First-principles data

Crystal & Symmetry & System & Method & Remark & Result \\
\hline
TaRh & Pnma & - & r²SCAN-L & - & density of states within about 0.4 eV of the Fermi level 0.769 states/eV per atom \\
Ge5Si7C4 & Pm & +2% uniaxial strain along [001] & r2SCAN & - & density of states within about 0.4 eV of the Fermi level 0.076 states/eV per atom; energy relative to the unstrained cell 3.745 meV/atom; uniaxial stress, positive in tension 3.743 GPa \\
Tl-2212 (Tl2Cu2CaBa2O8) & - & at 16 GPa & r2SCAN & - & density of states within about 0.4 eV of the Fermi level 0.145 states/eV per atom \\
orthorhombic SnIn3Au3Co & Pmm2, No. 25 & spins ferromagnetic & LDA & - & density of states within about 0.4 eV of the Fermi level 0.562 states/eV per atom; spin polarisation near the Fermi level -18.86 %; largest spin moment on one atom 0.540 μB \\
monoclinic WCuS4 & P2/c, No. 13 & at 2 GPa & r²SCAN+SOC & - & density of states within about 0.4 eV of the Fermi level 0.470 states/eV per atom \\
orthorhombic Al3NiY & Pnma, No. 62 & - & PBEsol & - & density of states within about 0.4 eV of the Fermi level 0.451 states/eV per atom \\
tetragonal USbBi & P4/nmm, No. 129 & +3.6% biaxial strain in the (001) plane & SCAN+rVV10 & - & density of states within about 0.4 eV of the Fermi level 2.324 states/eV per atom; largest spin moment on one atom 2.492 μB \\
tetragonal InRh2Fe & P4/mmm, No. 123 & spins up-up-down & r2SCAN & - & density of states within about 0.4 eV of the Fermi level 0.567 states/eV per atom; spin polarisation near the Fermi level -25.57 %; largest spin moment on one atom 3.476 μB; energy relative to the parallel start 4.216 meV per Fe atom \\
cubic CuTi4Te8 & F-43m, No. 216 & - & LDA & - & density of states within about 0.4 eV of the Fermi level 0.742 states/eV per atom \\
orthorhombic AuCu5Co4Hf6 & Amm2, No. 38 & - & MS0 & - & density of states within about 0.4 eV of the Fermi level 0.701 states/eV per atom \\
hexagonal Ni3GeSe2 & P63/mmc, No. 194 & - & LDA & - & density of states within about 0.4 eV of the Fermi level 0.731 states/eV per atom \\
Mn6PdPt3Ni4 & P1 & - & r2SCAN & not the ground state & density of states within about 0.4 eV of the Fermi level 0.517 states/eV per atom; spin polarisation near the Fermi level -40.81 %; largest spin moment on one atom 3.998 μB \\
tetragonal AlPt12Fe3 & P4/mmm, No. 123 & +1.5% biaxial strain in the (001) plane & HSE06 & - & density of states within about 0.4 eV of the Fermi level 0.415 states/eV per atom; spin polarisation near the Fermi level -7.61 %; largest spin moment on one atom 3.902 μB \\
monoclinic VTa2ZrS8 & P2/m, No. 10 & - & LDA & - & density of states within about 0.4 eV of the Fermi level 0.497 states/eV per atom; spin polarisation near the Fermi level 24.92 %; largest spin moment on one atom 1.247 μB \\
orthorhombic ZnCu2SiTe4 & Aem2, No. 39 & - & vdW-DF2 & - & density of states within about 0.4 eV of the Fermi level 0.208 states/eV per atom \\
CoHgF2 & R-3m & spins up-up-down-down & LDA & - & density of states within about 0.4 eV of the Fermi level 0.876 states/eV per atom; largest spin moment on one atom 2.379 μB; energy relative to the parallel start 135.4 meV per Co atom \\
hexagonal CuSc6TeSe & P-62m, No. 189 & - & r²SCAN+SOC & - & density of states within about 0.4 eV of the Fermi level 1.011 states/eV per atom; energy relative to the P-6 order 1.874 meV/atom \\
rhombohedral Ni4Ca4Si3Ge & R3, No. 146 & +1.5% biaxial strain in the (0001) plane & HISS & - & density of states within about 0.4 eV of the Fermi level 0.226 states/eV per atom; energy relative to the unstrained cell 3.699 meV/atom; mean in-plane stress, positive in tension 2.010 GPa \\
rhombohedral In5BAlP7 & R3m, No. 160 & - & PBEsol & - & density of states within about 0.4 eV of the Fermi level 0.051 states/eV per atom \\
C4N5S3 & P-1 & at 1.5 GPa & HSE06+D3(BJ) & - & density of states within about 0.4 eV of the Fermi level 0.133 states/eV per atom \\
Pd4CoNiIn6 & I4/mmm & - & r2SCAN & - & density of states within about 0.4 eV of the Fermi level 0.332 states/eV per atom; spin polarisation near the Fermi level -12.69 %; largest spin moment on one atom 1.616 μB \\
trigonal PtBaTeS6 & P-31m, No. 162 & - & LDA & - & density of states within about 0.4 eV of the Fermi level 0.651 states/eV per atom \\
monoclinic CuZnPd2Pt4Mg8 & P2/m, No. 10 & - & HSE12s & - & density of states within about 0.4 eV of the Fermi level 0.297 states/eV per atom \\
rhombohedral vanadium(IV) sulfide & R-3m, No. 166 & - & OFR2 & - & density of states within about 0.4 eV of the Fermi level 0.611 states/eV per atom \\